First-principles data

Bi6Y5Zr (No. 12); r²SCAN+rVV10; plasma frequency 2.80 eV; root-mean-square Fermi velocity 5.93 ×10⁵ m/s; interconnect figure of merit ρλ 38.4 ×10⁻¹⁶ Ω m²; minimum plasma energy ħω_p 2.72 eV; maximum plasma frequency 2.92 eV; resistivity–mean free path product along the best axis 34.9 ×10⁻¹⁶ Ω m²
YPuS3 (Pnma); hybrid DFT (HSE06); calculated electronic band gap 1.1 eV
CrTiSnO6 (P42nm); r²SCAN+U; mean atomic volume 11 Å³/atom
GeLa2Rh2Si (No. 99); DFT (r2SCAN); dip position in the reflection spectrum 620 nm; reflectance at the dip minimum 44 %
Rb3Np2PuSe6 (C2/m); r²SCAN+rVV10 shifted to the HSE06 gap; refractive index along the b axis at 589 nm 2.29; refractive index (589 nm, nearly ⊥ ab plane) 2.27; n (λ = 589 nm, E at 5° to a) 2.78
Am4N5Y (No. 87); DFT (r2SCAN); N_4d(E_F) of Y in states/(eV·Y atom) 0.19; N_6d(E_F) of Am in states/(eV·Am atom) 0.17; N_5f(E_F) of Am in states/(eV·Am atom) 1.58; N_2p(E_F) of N in states/(eV·N atom) 0.16
K3MnSc3Te8 (R-3m); r²SCAN+rVV10; D(E_F) with spin-orbit interaction 0.23 per eV per atom
Cr2Pd6Cu (Fmmm); DFT (r2SCAN); largest local spin moment inside an integration sphere 3.13 Bohr magnetons
AsCl15Zr6 (No. 229); DFT (r2SCAN); enthalpy of formation -2.0 eV per atom
CaMg5Pt2 (No. 71); DFT (r2SCAN) (remark: metallic, and in good metals electrons carry most of the heat); ratio of bulk modulus to shear modulus 2.26; v_l 4.05 km s⁻¹; transverse sound velocity 2.14 km s⁻¹; Debye velocity 2.39 km s⁻¹; θ_Debye 255 K; minimum phonon thermal conductivity 0.60 W m-1 K-1
ZnPdCl6 (P-31c); r²SCAN+rVV10; energy above the hull (EAH) 0.0 meV per atom; cohesive energy per atom 2.68 eV per atom; crystal density 3.56 g/cm³
K2VF5·H2O (No. 15); r²SCAN+U; ΔE to next VB (same spin) 0.00 eV
L21 AlNi2Sc; DFT (r2SCAN); average Bader volume of Sc 9.7 Å³; average Bader volume of Ni 17.7 Å³; average Bader volume of Al 9.2 Å³
LaMg3Zn (No. 11); DFT (r2SCAN); mean atomic volume 25 Å³/atom
C13H18Cl2FeN4O (P1); r²SCAN+rVV10; enthalpy of formation -0.2 eV per atom
BCaO4Sc (No. 11); DFT (r2SCAN); valence-band separation E_v1 − E_v2 0.62 eV
CuTe4Y5 (No. 87); r²SCAN+rVV10 (remark: metallic, and in good metals electrons carry most of the heat); ratio of bulk modulus to shear modulus 1.72; v_l 4.26 km s⁻¹; transverse sound velocity 2.44 km s⁻¹; Debye velocity 2.71 km s⁻¹; θ_Debye 265 K; minimum phonon thermal conductivity 0.55 W m-1 K-1
AgPd6Sn (No. 123); DFT (r2SCAN); mean atomic volume 16 Å³/atom
Ag8Ga6Sn (R-3); DFT (r2SCAN); average Bader volume of Ag 19.1 Å³; average Bader volume of Ga 17.1 Å³; average Bader volume of Sn 25.3 Å³
CaO6SbSr2 (No. 14); DFT (r2SCAN); calculated SOC-corrected band gap 0.00 eV
Na2CaMnF6 (R3); r²SCAN+U; on-site magnetic moment m_Mn 4.26 Bohr magnetons
PaRbSe4Tl2 (No. 10); r²SCAN+rVV10; average electron effective mass 4.00 m0
Cs3F7Ir (No. 127); r²SCAN shifted to the HSE06 gap; refractive index perpendicular to the c axis at 589 nm 1.58; index of refraction for c-polarized light (589 nm) 1.59
KAgTiBr6 (P-31c); r²SCAN+rVV10; average Bader volume of K 21.8 Å³; average Bader volume of Ag 20.2 Å³; average Bader volume of Ti 9.2 Å³; average Bader volume of Br 38.1 Å³
AlCu2Hf2InRh2 (No. 115); DFT (r2SCAN) (remark: metallic, and in good metals electrons carry most of the heat); ratio of bulk modulus to shear modulus 3.37; v_l 4.61 km s⁻¹; transverse sound velocity 2.13 km s⁻¹; Debye velocity 2.39 km s⁻¹; θ_Debye 284 K; minimum phonon thermal conductivity 0.78 W m-1 K-1
Al5CrZr (No. 123); DFT (r2SCAN); abs(C_Q) for Cr 2.22 MHz; highest pure quadrupole resonance frequency of chromium 1.11 MHz
ScGa (P4/mmm); DFT (r2SCAN); N_3d(E_F) of Sc in states/(eV·Sc atom) 0.76; N_4s(E_F) of Ga in states/(eV·Ga atom) 0.031; N_4p(E_F) of Ga in states/(eV·Ga atom) 0.20
C13H14BrNO4 (No. 5); r²SCAN+rVV10; C 2p electron count per atom (filled states) 2.8; occupied C 2p band centre relative to the VBM -4.68 eV; H 1s electron count per atom (filled states) 0.7; occupied H 1s band centre relative to the VBM -5.10 eV; O 2p electron count per atom (filled states) 4.5; occupied O 2p band centre relative to the VBM -3.59 eV
AsPd5Tl (No. 123); DFT (r2SCAN); worst-axis resistivity scaling figure of merit ρ_0 × λ 40.0 ×10⁻¹⁶ Ω m²
La2Ir3CuAs4 (P-4m2); DFT (r2SCAN); crystal density 10.8 g/cm³
BaLaSe4Sr2 (No. 10); r²SCAN+rVV10; real part of the relative permittivity at 633 nm 3.1; dielectric loss factor ε″ at 633 nm wavelength 0.56
O4WZn2 (No. 15); GW (G₀W₀@r²SCAN); calculated smallest direct gap 2.31 eV; Z(VBM) 0.76; quasiparticle renormalization factor Z at the CBM 0.75; calculated SOC-corrected band gap 2.22 eV; calculated lowest direct bandgap including spin-orbit interaction 2.26 eV